DFT (PBEsol) gives the B-doped Σ19(331)[1-10] symmetric tilt GB of fcc Cu (one impurity atom per 1.11 nm²) (remark: the same calculation in r2SCAN missed its lab check) a segregation energy from an interstitial site in bulk Cu (negative if bound) (most stable site) of -1.68 eV.